DFT results

compound; symmetry; system; method; E(ε) − E(0) [meV/atom]; mean in-plane stress σ∥ (positive = tensile) [GPa]
LaFeNi4; P-6m2; under biaxial strain of +0.75% in the (0001) plane; MACE-MPA-0 (machine-learned potential); 0.964; 1.375